DFT results

PdPt5AlIn in Immm, No. 71 by r2SCAN → average distance d_avg from Pt to the 12 nearest atoms 2.794 Å